First-principles data

## MgAu3Zn (P21/m)
r2SCAN results
imaginary part of the interband dielectric function at 0.5 eV: 89
imaginary part of the interband dielectric function at 0.75 eV: 53
imaginary part of the interband dielectric function at 1 eV: 38
imaginary part of the interband dielectric function at 1.25 eV: 29
imaginary part of the interband dielectric function at 1.5 eV: 21
imaginary part of the interband dielectric function at 2 eV: 10

## CdHo (Pm-3m)
r2SCAN results
imaginary part of the interband dielectric function at 3 eV: 11
imaginary part of the interband dielectric function at 5 eV: 3.8

## Sn4Rh4La3 (I-43m)
r2SCAN results
imaginary part of the interband dielectric function at 3 eV: 13
imaginary part of the interband dielectric function at 5 eV: 7.9

## In4Rh5Hf (P4/mmm)
r2SCAN results
imaginary part of the interband dielectric function at 3 eV: 10
imaginary part of the interband dielectric function at 5 eV: 12

## Sn3ZnSb4 (R3m)
r2SCAN+rVV10 results
imaginary part of the interband dielectric function at 3 eV: 18
imaginary part of the interband dielectric function at 5 eV: 8.2

## Ag2GeP2 (I-42d)
r2SCAN results
imaginary part of the interband dielectric function at 3 eV: 20
imaginary part of the interband dielectric function at 5 eV: 10

## Al4Sr3 (Cmcm)
r2SCAN results
imaginary part of the interband dielectric function at 3 eV: 8.1
imaginary part of the interband dielectric function at 5 eV: 3.5

## Ru3WV2 (P4/mmm)
r2SCAN results
imaginary part of the interband dielectric function at 0.5 eV: 68
imaginary part of the interband dielectric function at 0.75 eV: 55
imaginary part of the interband dielectric function at 1 eV: 48
imaginary part of the interband dielectric function at 1.25 eV: 52
imaginary part of the interband dielectric function at 1.5 eV: 41
imaginary part of the interband dielectric function at 2 eV: 43

## NiCu2 (Pnma)
r2SCAN results
imaginary part of the interband dielectric function at 0.5 eV: 101
imaginary part of the interband dielectric function at 0.75 eV: 70
imaginary part of the interband dielectric function at 1 eV: 41
imaginary part of the interband dielectric function at 1.25 eV: 32
imaginary part of the interband dielectric function at 1.5 eV: 25
imaginary part of the interband dielectric function at 2 eV: 18

## Ga3Pd4ScCa2 (P-4m2)
r2SCAN results
imaginary part of the interband dielectric function at 0.5 eV: 77
imaginary part of the interband dielectric function at 0.75 eV: 58
imaginary part of the interband dielectric function at 1 eV: 39
imaginary part of the interband dielectric function at 1.25 eV: 29
imaginary part of the interband dielectric function at 1.5 eV: 24
imaginary part of the interband dielectric function at 2 eV: 13

## Pr3Cu4Sn4 (Immm)
r2SCAN results
imaginary part of the interband dielectric function at 0.5 eV: 29
imaginary part of the interband dielectric function at 0.75 eV: 22
imaginary part of the interband dielectric function at 1 eV: 19
imaginary part of the interband dielectric function at 1.25 eV: 27
imaginary part of the interband dielectric function at 1.5 eV: 22
imaginary part of the interband dielectric function at 2 eV: 18

## NbTi5C3 (C2/m)
r2SCAN results
imaginary part of the interband dielectric function at 0.5 eV: 28
imaginary part of the interband dielectric function at 0.75 eV: 23
imaginary part of the interband dielectric function at 1 eV: 23
imaginary part of the interband dielectric function at 1.25 eV: 21
imaginary part of the interband dielectric function at 1.5 eV: 18
imaginary part of the interband dielectric function at 2 eV: 15

## Hf5Sc (P-62m)
r2SCAN results
imaginary part of the interband dielectric function at 3 eV: 18
imaginary part of the interband dielectric function at 5 eV: 5.8

## TeSe2 (Cmmm)
r2SCAN+rVV10 results
imaginary part of the interband dielectric function at 3 eV: 20
imaginary part of the interband dielectric function at 5 eV: 5.1

## Al2GaIr2NiTi3 (Amm2)
r2SCAN results
imaginary part of the interband dielectric function at 3 eV: 18
imaginary part of the interband dielectric function at 5 eV: 11

## GaPtTa6 (Pm-3)
r2SCAN results
imaginary part of the interband dielectric function at 0.5 eV: 98
imaginary part of the interband dielectric function at 0.75 eV: 36
imaginary part of the interband dielectric function at 1 eV: 27
imaginary part of the interband dielectric function at 1.25 eV: 43
imaginary part of the interband dielectric function at 1.5 eV: 52
imaginary part of the interband dielectric function at 2 eV: 33

## NiMoNb6 (I4/mmm)
r2SCAN results
imaginary part of the interband dielectric function at 3 eV: 18
imaginary part of the interband dielectric function at 5 eV: 15

## Zr2CS MAX phase
r2SCAN results
imaginary part of the interband dielectric function at 3 eV: 8.7
imaginary part of the interband dielectric function at 5 eV: 8.6

## La2ScHfP4 (P2/m)
r2SCAN results
imaginary part of the interband dielectric function at 0.5 eV: 2.5
imaginary part of the interband dielectric function at 0.75 eV: 0.64
imaginary part of the interband dielectric function at 1 eV: 0.42
imaginary part of the interband dielectric function at 1.25 eV: 4.4
imaginary part of the interband dielectric function at 1.5 eV: 6.8
imaginary part of the interband dielectric function at 2 eV: 9.2

## PtMo2Ti3 (Cmmm)
r2SCAN results
imaginary part of the interband dielectric function at 3 eV: 19
imaginary part of the interband dielectric function at 5 eV: 12

## NiZrBN (P4/nmm)
r2SCAN results
imaginary part of the interband dielectric function at 3 eV: 9.3
imaginary part of the interband dielectric function at 5 eV: 8.2

## Pt3SrAs (P4mm)
r2SCAN results
imaginary part of the interband dielectric function at 0.5 eV: 43
imaginary part of the interband dielectric function at 0.75 eV: 28
imaginary part of the interband dielectric function at 1 eV: 25
imaginary part of the interband dielectric function at 1.25 eV: 32
imaginary part of the interband dielectric function at 1.5 eV: 36
imaginary part of the interband dielectric function at 2 eV: 18

## Mo2WTa8 (C2/m)
r2SCAN results
imaginary part of the interband dielectric function at 0.5 eV: 100
imaginary part of the interband dielectric function at 0.75 eV: 56
imaginary part of the interband dielectric function at 1 eV: 35
imaginary part of the interband dielectric function at 1.25 eV: 23
imaginary part of the interband dielectric function at 1.5 eV: 17
imaginary part of the interband dielectric function at 2 eV: 19

## Ba3Pd2In3 (Cmcm)
r2SCAN results
imaginary part of the interband dielectric function at 3 eV: 7.6
imaginary part of the interband dielectric function at 5 eV: 3.0

## Zr2HfScP4 (P2/m)
r2SCAN results
imaginary part of the interband dielectric function at 0.5 eV: 39
imaginary part of the interband dielectric function at 0.75 eV: 14
imaginary part of the interband dielectric function at 1 eV: 10
imaginary part of the interband dielectric function at 1.25 eV: 7.8
imaginary part of the interband dielectric function at 1.5 eV: 6.9
imaginary part of the interband dielectric function at 2 eV: 7.8

## Al3Cu2Ni (P4/mmm)
r2SCAN results
imaginary part of the interband dielectric function at 0.5 eV: 37
imaginary part of the interband dielectric function at 0.75 eV: 17
imaginary part of the interband dielectric function at 1 eV: 15
imaginary part of the interband dielectric function at 1.25 eV: 20
imaginary part of the interband dielectric function at 1.5 eV: 37
imaginary part of the interband dielectric function at 2 eV: 28

## Zn4Ag3MgBa2 (P-4m2)
r2SCAN results
imaginary part of the interband dielectric function at 3 eV: 5.8
imaginary part of the interband dielectric function at 5 eV: 3.5

## Al2Au2AgSr (P-3m1)
r2SCAN results
imaginary part of the interband dielectric function at 0.5 eV: 91
imaginary part of the interband dielectric function at 0.75 eV: 34
imaginary part of the interband dielectric function at 1 eV: 23
imaginary part of the interband dielectric function at 1.25 eV: 20
imaginary part of the interband dielectric function at 1.5 eV: 14
imaginary part of the interband dielectric function at 2 eV: 11

## SnZn2Rh4Ti (P4/mmm)
r2SCAN results
imaginary part of the interband dielectric function at 3 eV: 22
imaginary part of the interband dielectric function at 5 eV: 8.5

## BaPdSn2 (R-3m)
r2SCAN results
imaginary part of the interband dielectric function at 0.5 eV: 12
imaginary part of the interband dielectric function at 0.75 eV: 11
imaginary part of the interband dielectric function at 1 eV: 15
imaginary part of the interband dielectric function at 1.25 eV: 18
imaginary part of the interband dielectric function at 1.5 eV: 17
imaginary part of the interband dielectric function at 2 eV: 11

## InPt5Pd2 (Pbam)
r2SCAN results
imaginary part of the interband dielectric function at 0.5 eV: 148
imaginary part of the interband dielectric function at 0.75 eV: 91
imaginary part of the interband dielectric function at 1 eV: 61
imaginary part of the interband dielectric function at 1.25 eV: 44
imaginary part of the interband dielectric function at 1.5 eV: 33
imaginary part of the interband dielectric function at 2 eV: 21

## Al5Ag7Ca (Imm2)
r2SCAN results
imaginary part of the interband dielectric function at 3 eV: 10
imaginary part of the interband dielectric function at 5 eV: 4.4